First-principles data

- YbBr2 [Pnnm], (0 1 0) surface plane, thickness t = 6.8 Å: TASK (remark: 4f levels left out) ionization potential 7.88 eV
- CaBiO2I [Cmcm], (1 1 0) surface plane, thickness t = 5.2 Å: r²SCAN ionization potential 5.44 eV
- TiMo2S5Se [Cm], freestanding sheet, 1L: HISS (remark: doubtful: this k-mesh is coarse for a metal) ionization potential 6.61 eV
- SrTa2O6 [P-31m], (11-20) surface plane, thickness t = 5.3 Å: r²SCAN+D3(BJ)-ATM ionization potential 6.94 eV
- K2AgAuS2 [C2/m], (0 1 0) surface plane, thickness t = 12.6 Å: TM ionization potential 4.63 eV
- Hg2Zn2SeTe3 [P3m1], (11-20) surface plane, thickness t = 4.4 Å: GGA-PBEsol ionization potential 5.47 eV
- Ge3C2 [Imm2], (1 1 0) surface plane, thickness t = 8.1 Å: HSE ionization potential 4.86 eV
- LaAs2 [P21/c], (0 0 1) surface plane, thickness t = 15.2 Å: MS-B86bl ionization potential 3.39 eV